r2SCAN meta-GGA predicts that a magnesium–hydrogen defect pair ($\mathrm{Mg_{Al}}$–$\mathrm{H_{i}}$) in AlN (ground-state structure at each charge state q) (remark: the pair may not be bound; not checked against measurements) has a min eig(P$_{ij}$), elastic dipole tensor, q = -2, E$_F$ − E$_{VBM}$ = 0 (positive for expansion) of 1.4 eV, a middle of the three eigenvalues of the elastic dipole P, charge state q = -2, Fermi level pinned at the VBM, P > 0 for expansion of 18.1 eV and an elastic dipole tensor, max. principal value (q = -2, E$_F$ at VBM, > 0 for expansion) of 18.8 eV.

DD-r2SCAN predicts that a hafnium–vacancy defect pair (HfIn–VIn) in InGaZnO$_4$ (No. 10) (cation-ordered supercell, global-minimum configuration found per charge state) (remark: the supercell may bias an open shell's anisotropy; not checked against measurements) has a min eig(P$_{ij}$), elastic dipole tensor, q = -1, E$_F$ − E$_{VBM}$ = 0 (positive for expansion) of -2.2 eV, a middle of the three eigenvalues of the elastic dipole P, charge state q = -1, Fermi level pinned at the VBM, P > 0 for expansion of 0.6 eV and an elastic dipole tensor, max. principal value (q = -1, E$_F$ at VBM, > 0 for expansion) of 3.6 eV.